First-principles data

ordered W0.5Mo0.5O3 (P4/n), under uniaxial strain of -2.25% in the [100] direction, other dimensions fixed | HSE06@PBE | calculated smallest direct gap 2.453 eV
B2 CsBr, same cell size and shape as CsAu | HSE06@PBE | calculated smallest direct gap 5.645 eV; vs experiment: unstrained CsBr (Pm-3m): band gap = 7.3 eV